Computed values

- Ge4SeS3 (space group P-1, no. 2), substitutional Ru on the Ge site (RuGe), alloy with ordered site occupancy, 2i crystallographic site with 3 adjacent sulfur atoms, 2.44 Å away on average: r2SCAN+rVV10 (remark: this charge state isn't settled) Bader charge of the Ru atom (defect charge -2) 0.20 e